With HSE06, we obtain for the La1 Ni2 Sc1 Si2 (11-20) surface [P-3m1] (6.2 Å film) a DOS near E_F (about ±0.2 eV) of 0.406 states/eV per atom.
With r2SCAN+rVV10, we obtain for Ir_In in CuAu-type CuInS2 (1 in 8) a total magnetization of the cell of 2 Bohr magnetons and a maximum spin magnetic moment on a single atom of 0.960 Bohr magnetons.
Calculations on the Rh2 Ta1 (001) surface [Cmcm] (3.9 Å film) with HSE06 yield an electron work function of 4.67 eV.
With HSE06, we obtain for the Au1 Ca2 Ga1 (110) surface [Fm-3m] (5.1 Å film) a computed bandgap of 0.00 eV.
With PET-OMAD-S (machine-learned potential), we obtain for Ca1 Ge1 Rh1 Si2 [I4mm] a VRH shear modulus G of 29.20 GPa, a VRH-averaged elastic modulus E of 79.67 GPa, an elastic stiffness coefficient c11 of 113.7 GPa, an elastic stiffness coefficient c12 of 90.28 GPa, an elastic stiffness coefficient c13 of 77.38 GPa and an elastic stiffness coefficient c33 of 169.8 GPa.
Calculations on Sc_Ir in Ir [I4/mmm] (1 in 36) with rev-vdW-DF2 (remark: doubtful: it includes the strain energy of another functional's geometry) yield a ΔE_sub of -2.25 eV.
With optPBE-vdW, we obtain for the Hf2 In1 Ni4 Zn1 (10-10) surface [P-3m1] (7.2 Å film) a DOS near E_F (about ±0.2 eV) of 0.602 states/eV per atom.
Calculations on the Al1 Ni7 (100) surface [I4/mmm] (8.7 Å film) with r²SCAN yield a total magnetic moment per atom of 0.50 Bohr magnetons per atom.
Calculations on Vac_S^0 (next to 1 Mn) in Mn1 S6 Te2 [C2/m] (27-atom cell) with r2SCAN+rVV10 yield a total magnetization of the cell of 9 Bohr magnetons and a maximum spin magnetic moment on a single atom of 3.698 Bohr magnetons.
With HSE12, we obtain for the (10-10) surface of CsIBr2 [R-3m] (3.7 Å film) (remark: doubtful: a label or description may not fit the structure that was computed) a valence band maximum below the vacuum level of 7.43 eV.
With HSE06, we obtain for a (110)-cut slab of Hf5 Rh4 Ru1 (about 9 Å thick, with Cu for the outermost Rh) an electron work function of 4.05 eV.
Calculations on Vac_Pd^0 (next to 2 Ni, 2 Pd and 8 Pt) in Ni1 Pd3 Pt4 [C2/m] (32-atom cell) with r²SCAN yield a mean outward relaxation of the nearest neighbours around the defect of -0.059 Å and a max. displacement of host atoms of 0.100 Å.
Calculations on Cu_Al in B2 RuAl (1 in 16) with HSE06 yield a ΔE_sub of 2.85 eV.
With LDA, we obtain for Ti substituting for Bi in K2InBiBr6 [R3] (1 in 4) a total magnetization of the cell of 1 Bohr magnetons and a maximum spin magnetic moment on a single atom of 1.073 Bohr magnetons.
With HSE06+D3(BJ), we obtain for Cl1 I1 Zr1 [C2/m] a computed largest spacing between adjacent energy levels near the Fermi level of 1.056 eV and a computed ε(lowest unoccupied) − ε(highest occupied) of 1.056 eV.
Calculations on Ag2 Cu1 Sn1 [Pm] with PET-MAD-S 1.6 (machine-learned potential) yield a bulk modulus B_0 of 90 GPa.
Calculations on C_i^0 in Cu4 Ga8 Y1 [C2/m] (26-atom cell) with r2SCAN+D3(BJ) yield a DOS near E_F (about ±0.4 eV) of 0.247 states/eV per atom.
Calculations on the (010) surface of Zr2NiCu [P21/m] (4.1 Å film) with BLYP yield a computed bandgap of 0.00 eV.
With r2SCAN+rVV10, we obtain for S_O in Cu3 O1 Ti3 [Fd-3m] (1 in 4) (remark: doubtful: the average over energy may be far from the value at the Fermi level itself, and can even change the other way) a DOS near E_F (about ±0.4 eV) of 0.855 states/eV per atom.
Calculations on Vac_Te^0 in Pd9 Te2 Ti1 [P4/mmm] (24-atom cell, from the pure elements) with GGA-PBEsol yield a formation energy of 1.85 eV.
Calculations on VRh3 [P63/mmc] with HSE12 yield a computed bandgap of 0.00 eV.
Calculations on the monoclinic GeO2 (001) surface (7.0 Å film) with MS-B86bl yield a conduction band minimum below the vacuum level of 4.96 eV.
With r²SCAN, we obtain for Vac_Rh^0 (next to 6 Ga, 6 Rh and 2 Sc) in Ga3 Rh4 Sc1 [Pmmm] (32-atom cell) a DOS near E_F (about ±0.4 eV) of 0.321 states/eV per atom.
With PBEsol+SOC, we obtain for Au3 Ti1 Zn2 [P4/mmm] a total magnetic moment per atom of 0.13 Bohr magnetons per atom.